DFT results

We ran r2SCAN on Ba4SrInGa5 (P-6m2) and found that its main component V_zz of the EFG tensor at Sr is 1.97 ×10²¹ V/m², its quadrupole asymmetry parameter for strontium is 0.00, its Sr quadrupolar coupling constant C_Q (absolute value) is 14.5 MHz, its highest Sr NQR frequency is 2.42 MHz, its main component V_zz of the EFG tensor at In is 2.74 ×10²¹ V/m² and its quadrupole asymmetry parameter for indium is 0.00.

We ran r2SCAN on ZrFeCo4 (F-43m) and found that its bulk modulus is 183 GPa.